1. B$_{2}$F$_{2}$O$_{3}$Pb in P31m: r²SCAN static dielectric constant 13
2. ClScTe in C2/m: r2SCAN+rVV10 static dielectric constant 13
3. Cu$_{2}$P$_{2}$Th in P-3m1: r2SCAN+rVV10 static dielectric constant 30
4. BiNb$_{2}$O$_{8}$Tb in P2: r²SCAN static dielectric constant 32
5. dolomite-type B$_{2}$BaO$_{6}$Ti: r2SCAN+rVV10 static dielectric constant 16; vs measured: static permittivity = 11.5 (ceramic, microwave frequency)
6. RhSSb in P2$_{1}$3: r²SCAN static dielectric constant 23
7. NaGaS2 in I4/mcm: r²SCAN static dielectric constant 12
8. CaMg$_{2}$NSb in P4/mmm: r²SCAN static dielectric constant 47